First-principles data

Formula  Space group  Theory  Remark  E_f [eV per atom]  experiment
Zn2CuAl  Cmmm  r²SCAN-L  doubtful: it includes the strain energy of another functional's geometry  0.00  -
TaAuZn2  Fm-3m  vdW-DF-cx  -  0.12  -
CaPb4S5  Immm  DFT-PBEsol  -  -0.89  -
SnPtS2Se2  C2  TM  doubtful: it includes the strain energy of another functional's geometry  -0.16  -
SnPt2S2Te4  C2/m  HSE06+D3(BJ)  -  -0.48  -
Cd2Hg2SeTe3  R3m  DFT-PBEsol  -  -0.28  -
Nb6MoSn  Pm-3  DFT-r2SCAN  -  -0.14  -
Ca2NH  R-3m  DFT (LDA)  -  -1.09  -
AgRhTe2  R-3m  MS1  -  -0.29  -
Sn2Si3Ge5  R3m  DFT-r2SCAN  -  0.08  -
Rb2YSbTe4  P2/m  PET-OMat-S (machine-learned potential)  -  -0.97  -
Y2CuIn  Fm-3m  DFT-PBEsol  -  -0.35  -
WC-type molybdenum mononitride  -  r²SCAN+rVV10  -  -0.48  MoN (phase not stated): formation enthalpy -70 kJ/mol
HfZr2SiO8  P-42m  DFT-r2SCAN  -  -3.54  -
PbCdSTe  Cm  vdW-DF3-opt2  -  -0.45  -
RbCsAuBi  Ama2  mBEEF  -  -0.55  -
Rb3SeO4F  P-43m  DFT-PBEsol  -  -1.73  -
Pd2AuGaSn  P3m1  optB88-vdW  -  -0.29  -
CaMgZn2Al  I-4m2  PET-OMat-S (machine-learned potential)  -  -0.22  -
Pb3Si5  Cm  DFT-PBEsol  -  0.35  -
SrPtAl2  R3m  DFT-r2SCAN  -  -0.83  -
Ca3VN3  Cmcm  PET-OMat-S (machine-learned potential)  -  -1.11  -
Rb2CP2  C2/m  DFT-PBEsol  -  -0.10  -
SrAl2As2  P63/mmc  DFT-r2SCAN  -  -0.82  -
Ti3Ir  Fm-3m  DFT-HSE06  doubtful: the cells may be in different spin or electronic states, so their differences needn't come from the stated change  -0.53  -
Al2SeS  Pmn2_1  r²SCAN+D3(BJ)  -  -0.87  -
Cu2Bi2O2SSe  P4mm  vdW-DF2  -  -0.76  -
La2CoSn  R3m  DFT-HSE06  -  -0.17  -
NbHf5C6  P-3m1  DFT (LDA)  doubtful: it includes the strain energy of another functional's geometry  -1.01  -
Cs3RbPd2Te4  C2  r²SCAN+rVV10  doubtful: it includes the strain energy of another functional's geometry  -0.96  -
SrCu2SiSe4  I-42m  r²SCAN+rVV10  -  -0.84  -
Sn2Pb3Si3  R3m  SevenNet-0 (machine-learned potential)  -  0.20  -